Computed values

| formula | space group | case | functional | remark | result |
|---|---|---|---|---|---|
| orthorhombic GaIn2P3 | Imm2 | -1.6% uniaxial strain along [001] | rSCAN | - | calculated min. direct gap 1.313 eV |
| SiGe7 | P-43m | - | GGA-PBEsol | without LO-TO splitting | highest phonon wavenumber at q = 0 (without LO–TO splitting) 378 cm⁻¹ |
| hexagonal Ir3Pd3GeSi2 | P-6 | - | MACE-MPA-0 (machine-learned potential) | - | elastic modulus C44 86.50 GPa |
| monoclinic ZnSiO3 | C2/m | +1% uniaxial strain along [010] | GGA-PBE | - | maximum distance from Si to its first-shell neighbors 1.987 Å; average strain perpendicular to the loading direction -0.197 % |